{"compound": "Mg1 O6 Sc2 Sn1", "space_group": "P-6m2, hexagonal", "method": "r2SCAN meta-GGA", "computed smallest direct gap [eV]": 1.615}
{"compound": "Ge1 O8 Si1 Zr2", "space_group": "P-4m2, tetragonal", "system": "+3% biaxial strain parallel to (100)", "method": "GGA-PBEsol", "computed smallest direct gap [eV]": 4.586}
{"compound": "F6 K1 Mg2 Rb1", "space_group": "Fm-3m, cubic", "method": "GGA-PBE", "computed smallest direct gap [eV]": 6.945}
{"compound": "Ca3GeS", "space_group": "Imma", "system": "-3% uniaxial strain along [010]", "method": "HSE06@PBE", "computed smallest direct gap [eV]": 1.142}
{"compound": "ordered Si0.5Ge0.5C7", "space_group": "Imm2, orthorhombic", "system": "+1.5% biaxial (100) strain at constant perpendicular cell length", "method": "HSE06@PBE", "computed smallest direct gap [eV]": 2.260}
{"compound": "Cl1 N1 Zr1", "system": "nanosheet, uniaxial strain of +1.5% in the sheet plane, transverse to the shortest primitive vector, no Poisson relaxation", "method": "DFT-LDA", "computed smallest direct gap [eV]": 2.008}
{"compound": "SrCaGe", "space_group": "Pnma", "method": "GGA-PBEsol", "computed smallest direct gap [eV]": 0.437}
{"compound": "HfOS", "space_group": "P213", "method": "HSE06@PBE", "computed smallest direct gap [eV]": 4.856}